First-principles data

1. bixbyite Sc2O3: DFT-PBEsol lattice parameter a 9.788 Å; vs experiment: a = 9.79 Å (D5_3 (bixbyite type))